| Crystal | Space group | Case | Functional | Calculated band gap [eV] | expt. |
|---|---|---|---|---|---|
| trigonal AgAlS₂ | P3m1, trigonal | biaxially strained by +3% in the (0001) plane | HSE | 2.83 | unstrained AgAlS2 (chalcopyrite, I-42d): band gap = 3.13 eV |
| tetragonal Co₂PtNi | I4/mmm, tetragonal | - | HISS | 0.00 | - |
| cubic Zr₃TiAg₄In₄ | P4̄3m, cubic | - | HSE | 0.15 | - |
| orthorhombic RbKAu₂SeS | Amm2, orthorhombic | - | GGA-PBEsol | 1.75 | - |